DFT results

MgZn$_{2}$O$_{3}$ (#9) by PBE (remark: doubtful: it includes the strain energy of another functional's geometry) -> energy relative to the Imm2 order 0.004 meV/atom
SnGeSi$_{4}$ (#20) by PBE (remark: doubtful: it includes the strain energy of another functional's geometry) -> energy relative to the Imm2 order -6.756 meV/atom
Ga$_{2}$AlN$_{3}$ (#8) by PBE -> energy relative to the Imm2 order 2.084 meV/atom
BaSrTi2O6 (Pmm2) by PBE -> energy relative to the Imm2 order -2.471 meV/atom
Ga3PAs2 (Cc) by GFN1-xTB (tight binding) -> energy relative to the Imm2 order -0.194 meV/atom
Al$_{2}$GaP$_{3}$ (#9) by PBEsol -> energy relative to the Imm2 order -0.041 meV/atom
Sn2SiGeO8 (Immm) by LDA (remark: doubtful: it includes the strain energy of another functional's geometry) -> energy relative to the Imm2 order 3.815 meV/atom